{"compound": "Co11Ho3C4", "space_group": "P6/mmm", "method": "PBE", "E_form [eV atom⁻¹]": -0.16}
{"compound": "Pt6Pd2GeSi7", "space_group": "Pm", "method": "PET-OMat-S (machine-learned potential)", "E_form [eV atom⁻¹]": -0.62}
{"compound": "Ge2Sb2S2Te3", "space_group": "Cm", "method": "r²SCAN", "E_form [eV atom⁻¹]": -0.06}
{"compound": "RuSr2GeO6", "space_group": "I4/m", "method": "MACE-MPA-0 (machine-learned potential)", "E_form [eV atom⁻¹]": -2.10}
{"compound": "NbTaSrLi2Se7", "space_group": "Cmmm", "method": "PBEsol", "E_form [eV atom⁻¹]": -0.88}
{"compound": "AgBGe", "space_group": "P63/mmc", "method": "PBEsol", "E_form [eV atom⁻¹]": 0.54}
{"compound": "Co2DyAsP", "space_group": "Cmcm", "method": "PBE", "E_form [eV atom⁻¹]": -0.69}
{"compound": "MoRuN2", "space_group": "P3m1", "method": "r²SCAN", "remark": "doubtful: it includes the strain energy of another functional's geometry", "E_form [eV atom⁻¹]": 0.04}
{"compound": "Pd2GeSi", "space_group": "Pmc21", "method": "PBE", "remark": "doubtful: it includes the strain energy of another functional's geometry", "E_form [eV atom⁻¹]": -0.46}
{"compound": "Al2In4N3As3", "space_group": "Pmm2", "method": "PET-OMAD-S (machine-learned potential)", "E_form [eV atom⁻¹]": -0.15}
{"compound": "AlGaZnSe4", "space_group": "I-4", "method": "PBEsol", "E_form [eV atom⁻¹]": -0.71}
{"compound": "PtGe3Se3Te", "space_group": "P4/mmm", "method": "PBEsol", "E_form [eV atom⁻¹]": -0.15}
{"compound": "B6NSb5", "space_group": "P3m1", "method": "AM05", "remark": "doubtful: it includes the strain energy of another functional's geometry", "E_form [eV atom⁻¹]": 0.58}
{"compound": "BiSnCuIn", "space_group": "P3m1", "method": "LAK", "remark": "doubtful: it includes the strain energy of another functional's geometry", "E_form [eV atom⁻¹]": 0.20}
{"compound": "NbBiBa2O6", "space_group": "P4/mmm", "method": "r²SCAN", "remark": "doubtful: it includes the strain energy of another functional's geometry", "E_form [eV atom⁻¹]": -2.58}
{"compound": "TiCo2", "space_group": "P63/mmc", "method": "PBE", "E_form [eV atom⁻¹]": -0.31}